Calculated properties

We ran DFT-r2SCAN on NaSb(SO4)2 (C2/m) and found that its m_e* (DOS) is 3.7 m0, its effective density of states at the conduction band edge at 300 K is 1.8e+20 cm^-3, its energy offset of the second conduction band from the first is 0.49 eV, its hole mass is 2.4 m0, its valence-band density-of-states effective mass is 6.0 m0 and its VB effective density of states at 300 K is 3.7e+20 cm^-3.